DFT results

compound; case; theory; remark; electron work function (EWF) with adsorbate [eV]
bare NiAl (110) substrate; intact adsorbed SiH3Cl, surface coverage 1.08 nm⁻²; r2SCAN on r2SCAN+rVV10 geometries; "partly dissociated, with a bond stretched by over 18%; at best metastable, as a reacted form is lower"; 4.81
adsorbate-free Ru (0001) facet; reacted Ta(NMe2)5 (split into C8H24N4Ta (on Ru) and C2H6N (on Ru)), surface coverage 0.99 nm⁻²; r2SCAN on r2SCAN+rVV10 geometries; other products may be lower; 3.05